Simulation summary

1. HfZr2Se4 [P1]: r²SCAN atomic volume 22.5 Å3/atom
2. Zr5TiGa2C2 [Amm2]: r²SCAN theoretical VBM–CBM gap 0.00 eV